First-principles data

With rSCAN, we obtain for β-lithium phosphate (space group #31) (+2.4% uniaxial strain along [001]) a harmonic average of the effective mass of holes over crystal directions of 3.424 m_0.